Simulation summary

| crystal | space group | system | method | remark | result | measured |
|---|---|---|---|---|---|---|
| tetragonal ordered Mg0.5Cd0.5SnSb2 | #82 | - | HSE06 | - | calculated direct band gap 0.586 eV; hole eff. mass (directional harmonic avg.) 0.100 m0 | - |
| zinc-blende CdSe | F-43m | +3% uniaxial strain along [110] | HSE06 | - | calculated direct band gap 1.382 eV; energy relative to the unstrained structure 3.634 meV/atom; uniaxial stress σ (positive in tension) 1.357 GPa | unstrained CdSe (zincblende, F-43m): band gap = 1.7 eV (300 K) |
| tetragonal VAu5 | #123 | - | PBEsol | not the ground state; doubtful | volume per atom 16.3 Å³/atom | - |
| tetragonal BSi2P | #122 | - | PET-MAD-S 1.6+D3(BJ) (machine-learned potential) | - | B0 129 GPa | - |
| TiAuAl | I4mm | - | LDA | doubtful: it includes the strain energy of another functional's geometry | formation energy from the elements -0.48 eV/atom | - |
| tetragonal Ca2ScTaO6 | #123 | - | LAK | - | formation energy from the elements -3.38 eV/atom | - |
| orthorhombic HfSnO4 | #65 | - | HSE06 | - | calculated electronic band gap 4.11 eV | - |
| Sc2SeS | R-3m | - | AM05 | - | volume per atom 18.4 Å³/atom | - |
| L12 Fe3Ge | - | uniaxial strain ∥ [111]: -2% | HSE06 | - | calculated electronic band gap 0.00 eV | - |
| monoclinic SnGe2Te6 | #15 | - | r²SCAN | without LO-TO splitting | top zone-centre optical mode 242 1/cm | - |
| tetragonal MgAlIn2 | #119 | -3% isotropic strain within the (001) plane | HSE06 | without LO-TO splitting | top zone-centre optical mode 210 1/cm | - |
| trigonal Lu2Se3 | #164 | - | PBEsol | - | total energy with respect to the R-3c structure 34.27 meV/atom | - |